With HSE06 with spin–orbit coupling, we obtain for holes in 8H-SiC a highest power factor over relaxation time (600 K) of 34 ×10¹⁰ W/(m K² s) and a highest power factor over relaxation time (900 K) of 60 ×10¹⁰ W/(m K² s).